Computed values

Co on Ga's site in alpha-Ga2O3 in R-3c was studied in r2SCAN, where its distance from the Co atom to its nearest neighbour, O (charge +2) equals 1.82 Å, its displacement of the Co atom from the lattice site (charge +2) equals 0.14 Å, its distance from the Co atom to its nearest neighbour, O (charge +1) equals 1.87 Å, its displacement of the Co atom from the lattice site (charge +1) equals 0.16 Å, its distance from the Co atom to its nearest neighbour, O (charge 0) equals 1.94 Å and its displacement of the Co atom from the lattice site (charge 0) equals 0.14 Å. Co on Ta's site in B-Ta2O5 in C2/c was studied in r2SCAN (remark: this charge state isn't settled), where its distance from the Co atom to its nearest neighbour, O (charge +3) equals 1.76 Å, its displacement of the Co atom from the lattice site (charge +3) equals 0.56 Å, its distance from the Co atom to its nearest neighbour, O (charge -2) equals 1.76 Å, its displacement of the Co atom from the lattice site (charge -2) equals 0.07 Å, its distance from the Co atom to its nearest neighbour, O (charge -4) equals 1.97 Å and its displacement of the Co atom from the lattice site (charge -4) equals 0.15 Å. Interstitial Co in hafnium zirconate in P21 (an ordered alloy) was studied in HSE06 (remark: this charge state isn't settled), where its distance from the Co atom to its nearest neighbour, O (charge -2) equals 1.97 Å and its distance from the Co atom to its nearest neighbour, O (charge -3) equals 1.97 Å.